DFT results

Formula; Space group; System; Functional; Result
magnesium mercury oxide (MgHgO₂); R-3m; -; HSE; formation energy from the elements -1.52 eV atom⁻¹
tungsten molybdenum telluride (WMo₂Te₆); P-6m2; -; optB88-vdW; magnetic moment per atom 0.00 Bohr magnetons per atom
Li-Pt-Be compound LiPtBe₂; Fm-3m; -; r²SCAN; "Allen-Dynes logarithmic average frequency ωln calculated with the r2SCAN functional 20.2 meV; intrinsic London penetration depth calculated with r²SCAN 29 nm; intrinsic coherence length ξ0 from r²SCAN 239 nm; superconducting gap variation over the Fermi surface (r2SCAN) 33 %; r2SCAN-calculated λ × mean-squared phonon energy 698 meV²"
Y2GaS2; P4/nmm; -; r²SCAN+rVV10; "density ρ 4.81 g/cm³; energy relative to the most stable decomposition products 104 meV/atom; atomisation energy per atom 5.40 eV atom⁻¹; N(EF) 0.52 per eV per atom"
Ta-Pt-Sn compound Ta₆PtSn; Pm-3; -; r²SCAN; "density ρ 16.25 g/cm³; energy relative to the most stable decomposition products 52 meV/atom; atomisation energy per atom 7.30 eV atom⁻¹; N(EF) 1.26 per eV per atom"
CaI₂O₆; P2₁; -; r²SCAN; bulk modulus K 22 GPa
calcium nitride (Ca₃N); C2/m; -; r²SCAN; "density ρ 2.03 g/cm³; energy relative to the most stable decomposition products 12 meV/atom; atomisation energy per atom 3.42 eV atom⁻¹; N(EF) 0.50 per eV per atom"
ytterbium rhodium silicide (YbRh₂Si₂); I4/mmm; -; GGA-PBE; magnetic moment per atom 0.00 Bohr magnetons per atom
scheelite-type TcTlO₄; -; -; DD-r²SCANH with spin-orbit coupling; bandgap difference (lowest direct − fundamental, DD-r2SCANH) 0.09 eV
InRh₃GeSe₂; R-3m; -; r²SCAN; volume per atom 17.8 Å3/atom
Bi₂O₂S; I4/mmm; -; r²SCAN+rVV10; magnetic moment per atom 0.00 Bohr magnetons per atom
thallium niobium sulfide (TlNb₃S₆); P-62m; -; r²SCAN; magnetic moment per atom 0.00 Bohr magnetons per atom
Na-Li-Ba-Bi compound NaLiBa₂Bi₂; P-6m2; -; r²SCAN+rVV10; "highest hole effective mass in any crystal direction 0.51 m_0; VB1–VB2 splitting at the VBM 0.31 eV; minimum energy separation to the next conduction band for states near the CBM 0.88 eV; minimum energy spacing between the highest and second-highest valence bands near the band edge 0.22 eV; mean effective mass m* of the heavier charge carrier 0.34 m_0; contrast between the preferred directions of electrons and holes 12.0"
radium molybdenum oxide (RaMoO₄); I4₁/a; temperature: 300; Boltzmann equation in PET-MAD, on a structure that the potential relaxed and DFT didn't; "average lattice thermal conductivity at 300 K from the Boltzmann transport equation with a machine-learned potential 1.15 W/m·K; κL along the highest-κL direction (BTE, MLIP, 300 K) 1.24 W/m·K; phonon thermal conductivity κph in the direction where it is lowest, from the Boltzmann equation with an ML potential at 300 K 0.98 W/m·K; max/min LTC anisotropy at 300 K (MLIP-BTE) 1.26; MLIP-BTE average κ_lat at 300 K with no isotope scattering 1.16 W/m·K; average phonon linewidth-to-frequency ratio at 300 K from the Boltzmann transport equation with a machine-learned interatomic potential 5.4 %"
GaB₂F₇; P1; -; r²SCAN+D4; volume per atom 13.6 Å3/atom
RbKP3; Fmmm; -; r²SCAN; "m*_DOS,e 1.071 m_0; minimum directional electron effective mass 0.37 m_0; m*e along the heaviest axis 2.20 m_0; splitting between the lowest and next conduction bands at the conduction band minimum 0.38 eV; density of states effective mass of holes mdh 0.825 m_0; lowest hole effective mass in any crystal direction 0.517 m_0"